Crystal, Symmetry, Method, Bulk modulus [GPa]
KLaTi2O6, Amm2, SevenNet-0+D3(BJ) (machine-learned potential), 147
W3Pd2Si4, C2/m, MACE-MPA-0 (machine-learned potential), 235
rhombohedral ordered MgS0.5Se0.5, R-3m, DFT (PBEsol), 71
monoclinic LuLaF6, P2/m, SevenNet-l3i5 (machine-learned potential), 81